Calculated properties

rev-vdW-DF2 gives the surface step CH<sub>2</sub>C(N)CH<sub>2</sub>O* + O* → CH<sub>2</sub>C(N)CHO* + OH* on the (111) face of copper a C–H distance in the transition state, breaking bond of 1.31 angstrom, a hydrogen-oxygen distance in the activated complex (bond being formed) of 1.33 angstrom, a magnitude of the TS imaginary frequency with the slab atoms held fixed of 1280 cm^-1, a net QTAIM charge on the adsorbate in the transition state of -1.93 e and a ΔZPE‡ (forward) of -0.16 eV.

HISS gives a N-vacancy complex in diamond-cubic Ge (Fd-3m, No. 227) (net spin moment: 1 μB for charge 0, 0 μB for charge -1) (remark: the spin is unsure; a lower electronic state was found; such values missed their lab check) a Franck–Condon shift d<sub>FC</sub> in charge state 0, from the geometry of charge state -1 of 0.21 eV, a S<sub>HR</sub> in charge state 0, from the geometry of charge state -1 of 18, an effective phonon energy ħΩ in charge state 0, along the 0/-1 configuration coordinate of 12 meV, a Franck–Condon shift d<sub>FC</sub> in charge state -1, from the geometry of charge state 0 of 0.26 eV, a S<sub>HR</sub> in charge state -1, from the geometry of charge state 0 of 18 and an effective phonon energy ħΩ in charge state -1, along the 0/-1 configuration coordinate of 14 meV.

r2SCAN meta-GGA gives Sc-doped ZnO (P63mc, 2.78% of Zn sites substituted, 1.2×10²¹ cm⁻³) (neutral dopants arranged periodically, cell fixed to the undoped r2SCAN cell) (remark: the same calculation in HSE06 missed its lab check) a spin-orbit correction to the optical effective mass m*<sub>opt</sub> in a rigid-band model of the pristine host at equal electron density of 0.0 %.

optB88-vdW//rev-vdW-DF2 gives the reaction (EtCp)* → cyclo[C(CHCH3)CHCHCHCH]* + H* on Ni/Si-terminated NiSi(111) (remark: not checked against measurements) a reaction energy relative to isolated adsorbed species, without coadsorbate interactions of 0.08 eV.

HSE06-D3(BJ)//r2SCAN+rVV10 predicts that dichlorobis(cyclopentadienyl)hafnium adsorbed on a full inhibitor layer of bis(dimethylamino)dimethylsilane (bound by SiMe2(NMe2)2 + H* → SiC4H12N* + C2H7N; 2.1 per nm²), less one molecule per cell, on amorphous SiO2 with 4.1 OH per nm² (1.45 nm² cell) (remark: not checked against measurements; one patch of a glass that a learned potential made; the reference layer relaxed to a lower form; the slab has a lower form) has an energy of molecular adsorption, with negative values meaning bound of -0.99 eV.

r2SCAN meta-GGA predicts that antipolar orthorhombic (Pbca) Hf0.5Zr0.5O2 with Mg on 3.12% of the cation sites and compensating vacancies on 1.56% of the O sites (stress-free, one quasi-random Zr16Hf15MgO63 cell) (remark: not checked against measurements) has a ΔE relative to the polar Pca2_1 phase of -10.0 meV per formula unit.

rev-vdW-DF2 gives the formation of CH* and NH* from CHNH* on (021)-oriented C49-TiSi<sub>2</sub> with silicon termination (axis convention a < c < b) (remark: not checked against measurements) a reaction energy relative to isolated adsorbed species, without coadsorbate interactions of -1.24 eV.

PBEsol ΔSCF on r2SCAN+rVV10 geometries predicts that an O atom (bonded to H and C; donating an H bond to F) of intact adsorbed acetylacetone (enol) on F/a-Al<sub>2</sub>O<sub>3</sub> at 7.2 F atoms nm⁻² (adsorbed at an areal density of 0.90/nm²) (remark: its lab check passed, but had no case like this; one small patch, and a learned potential made the glass; the surface is metastable, as it has a lower form) has an O 1s core ionization energy (relative to the vacuum level of the surface with no adsorbate, calibrated using one experimental peak) of 539.77 eV and an oxygen 1s core-electron binding energy shift (ΔCEBE) from the same level in the substrate of 2.03 eV.

r2SCAN meta-GGA gives a H interstitial defect next to a Sr substitutional on Hf in monoclinic HfO<sub>2</sub> (P2<sub>1</sub>/c, No. 14) (net spin moment: 1 μB for charge -2, 0 μB for charge -3) (remark: one charge is never the lowest (negative U); the pair isn't bound at some charges; one vibration describes it poorly; such barriers missed their lab check, and real ones can be far lower) a classical barrier for electron capture at charge state -2 (configuration-coordinate diagram) of 0.02 eV and a nonradiative electron capture barrier in the Marcus approximation, charge state -2 before capture of 0.07 eV.

ωB97M-V/C-PCM//B3LYP-D4 predicts that the Si-N cleavage reaction in silicon nitride wet etching by aqueous NH<sub>2</sub>O⁻ (model cluster Si(NH<sub>2</sub>)<sub>2</sub>F-NHSiH<sub>3</sub>) (3 additional explicit water molecules, 1 M etchant, associative mechanism) (remark: this method missed its lab check; probably overstates the barrier, as another protonated group would leave first; ωB97M-V's Si-N barriers are far below those from measured etch rates) has an overall free-energy barrier ΔG‡ (25 °C, largest climb from the reactants or any earlier minimum, even an off-pathway one) of 57.0 kJ/mol and a log10 k (Eyring, per bond, k in s⁻¹, 25 °C, 1 M etchant) of 2.8.

PBE0-D3(BJ) on r2SCAN+rVV10 geometries predicts that the reaction Si-H + HF → Si-F + H2 of one molecule with one Si-H bond in hydrogenated amorphous silicon nitride (SiN:H) with 20% H (modelled as Si44N62H26) (mean over 3 typical bonds) (remark: the same calculation in r2SCAN+rVV10 missed its lab check on reaction energies; the glass is a bond-switching model) has a final-state energy relative to the free reactant molecule and pristine glass (by-product in the gas phase, negative if exoergic) of -1.27 eV.

optB88-vdW//r2SCAN+rVV10 gives an inhibitor layer of thiophene (bound by thiophene → C4H4S*) on clean ruthenium (0001) surface (1.57 nm² periodic slab model) (remark: r2SCAN+rVV10 missed its lab check on layers' densities and losses; a denser layer of further products may form) a reaction energy per added molecule from 1.9 to 2.5 per nm² of -2.08 eV.

RPBE gives SiH<sub>3</sub>Cl on unpassivated, bare Rh(111) (coverage 1.01 per nm², reacted: split into SiCl (on Rh) and 3 × H (on Rh), 3 Si-H bonds opened) a shortest Si-Rh bond length between adsorbate and surface of 2.30 angstrom.

r2SCAN+rVV10 predicts that antipolar orthorhombic (Pbca) HfO2 with Ti on 6.25% of the cation sites (clamped to the polar phase's (111) plane at +3% biaxial strain, in its own lowest orientation, one quasi-random Hf30Ti2O64 cell) has a volume/cation of 33.82 Å^3 and a (σ<sub>xx</sub> + σ<sub>yy</sub>)/2 with z along the plane normal, tensile positive of 11.9 GPa.

HSE06 (relaxed in HSE06) + transition-state theory with r2SCAN prefactors gives H interstitial in amorphous In-Ga-Zn-O (In:Ga:Zn = 1:3:6) (site-averaged) (remark: a learned potential made the glass; not checked against measurements; only 15 of 32 sites gave a value; a larger cell would probably lower r2SCAN's barrier at most sites) a log₁₀ Γ (Γ in s⁻¹), minimum-barrier hop from metal-bonded H to hydroxyl, charge -1, T = 100 °C of -2.2, a log₁₀ Γ (Γ in s⁻¹), minimum-barrier hop from metal-bonded H to hydroxyl, charge -1, T = 250 °C of 2.1 and a log₁₀ Γ (Γ in s⁻¹), minimum-barrier hop from metal-bonded H to hydroxyl, charge -1, T = 400 °C of 4.6.

dielectric-dependent range-separated hybrid r2SCAN gives Al adsorbed on free-standing monolayer 1T-SnSe<sub>2</sub> a thermodynamically stable charge state with the Fermi level at mid-gap of 1 e, a stable charge state, max. of 1 e and a stable charge state, min. of 0.00 e.